Simulation summary

Task: estimate the PBEsol result for the (100) surface plane of t-O$_{2}$Zr (7.2 Å thick) (remark: doubtful: it includes the strain energy of another functional's geometry).
Answer: surface energy per unit area 1.1 J/m²
As measured, O2Zr (tetragonal, P42/nmc) has a mean surface energy of 0.9 J/m² (powder, nanostructure, surface enthalpy, nanocrystalline, area from XRD crystallite size, oxide melt solution calorimetry).

Q: What does PET-MAD-S 1.6 (machine-learned potential) give for the (11-20) surface of 15R-ZnS (R3m) (5.8 Å film)?
A: The surface energy per unit area is 0.6 J/m².

Task: estimate the PBEsol result for the (100) surface of CoCuSi2 (Pmn21) (6.8 Å film).
Answer: surface energy per unit area 2.0 J/m²

Task: estimate the r2SCAN result for the (110) surface plane of stishovite (O$_{2}$Si) (P4$_{2}$/mnm) (14.8 Å thick).
Answer: surface energy per unit area 1.4 J/m²
When O2Si (amorphous) is measured, the mean surface energy is 0.26 J/m² (siloxane (Si-O-Si) surface).

Q: What does PBE give for the (001) surface of TiB (Pnma) (9.1 Å film) (remark: doubtful: it includes the strain energy of another functional's geometry)?
A: The surface energy per unit area is 3.1 J/m².

Q: What does PBE give for the (010) surface of BiVN2F2 (Cmmm) (15.1 Å film)?
A: The surface energy per unit area is 0.2 J/m².

Task: estimate the PBEsol result for the (110) surface plane of cubic NSc (12.7 Å thick).
Answer: surface energy per unit area 2.9 J/m²

Q: What does PBEsol give for the (100) surface plane of C54 Si$_{2}$Ti (Fddd) (6.0 Å thick)?
A: The surface energy per unit area is 2.4 J/m².

Q: What does PBEsol give for the (11-20) surface plane of hexagonal C$_{2}$SiW (P6$_{3}$mc) (6.2 Å thick)?
A: The surface energy per unit area is 2.2 J/m².

Task: estimate the SevenNet-0 (machine-learned potential) result for the (10-10) surface plane of hexagonal CTi (P6$_{3}$/mmc) (9.3 Å thick).
Answer: surface energy per unit area 2.1 J/m²
Experimentally, CTi (Fm-3m) has a mean surface energy of 1.19 J/m² (polycrystal).

Q: What does PBEsol give for the (110) surface plane of B1 HRb (8.4 Å thick)?
A: The surface energy per unit area is 0.3 J/m².

Task: estimate the SevenNet-0 (machine-learned potential) result for the (110) surface plane of tetragonal CrN$_{2}$Ti (P4/mmm) (4.2 Å thick).
Answer: surface energy per unit area 1.0 J/m²

Task: estimate the PBEsol result for the (11-20) surface of CdGeO3 (R-3c) (5.3 Å film).
Answer: surface energy per unit area 0.7 J/m²

Q: What does PET-MAD-S 1.6 (machine-learned potential) give for the (010) surface of W3MoSi8 (Immm) (7.9 Å film)?
A: The surface energy per unit area is 2.1 J/m².

Q: What does LDA give for the (100) surface of SrSnP (P4/nmm) (6.5 Å film) (remark: doubtful: it includes the strain energy of another functional's geometry)?
A: The surface energy per unit area is 0.9 J/m².

Q: What does r2SCAN give for the (11-20) surface plane of trigonal Mg$_{3}$P$_{2}$ (P-3m1) (12.4 Å thick) (remark: doubtful: it includes the strain energy of another functional's geometry)?
A: The surface energy per unit area is 1.0 J/m².